Computed values

Calculations on Fe1 Ni3 [P2/m, monoclinic] with DFT (PBEsol) yield an average DOS within approximately ±0.2 eV of the Fermi level of 1.106 states/eV per atom, an electron spin polarization in an energy window around E_F of -69.53 % and a largest on-site spin moment of 2.608 μ_B. Measurements on Fe1 Ni3 (Cu3Au type, Pm-3m) find an ordered moment of 2.97 μB (for Fe, ordered, neutron diffraction).
Calculations on Ag2 Al3 Co2 In3 [Pm, monoclinic] ((001) in-plane biaxial strain of -1.5%) with DFT (PBEsol) (remark: doubtful) yield an average DOS within approximately ±0.2 eV of the Fermi level of 0.325 states/eV per atom and a strain-induced change in total energy of 3.713 meV atom⁻¹.
Calculations on Cl5 O4 Re2 [P1, triclinic] with HSE06@PBE yield a calculated E_g of 2.06 eV.
Calculations on Nb2 Se6 Ta1 [C2/m, monoclinic] ((001) in-plane biaxial strain of +3%) with PBE+D3(BJ) yield an average volume per atom of 21.8 Å^3/atom.
With PBE+U, we obtain for Sr2CoB2O6 [P21/c] a formation energy of -2.83 eV atom⁻¹.
Calculations on Re1 W3 [Immm, orthorhombic] (+4.5% axial strain along [001] at fixed cross-section) with EAM (force field) (remark: without LO-TO splitting) yield an ω_max(Γ) of 190 cm-1.
Calculations on BaSrHfZrO6 [P4/nmm] with r2SCAN meta-GGA yield a formation energy of -3.60 eV atom⁻¹.
With DFT-LDA, we obtain for ScBN2 [P-6m2] a softest optical mode frequency at q = 0 (negative if unstable) of -495.3 cm-1.